Simulation summary

substitutional Ru on the Ni sublattice at the Σ5 (310)/[001] STGB in fluorite NiSi<sub>2</sub>, substituting on the most compressed Ni site, one solute atom per 0.92 nm²; r2SCAN (remark: not checked against measurements); segregation energy from a substitutional site in bulk NiSi2 (negative if bound): 0.77 eV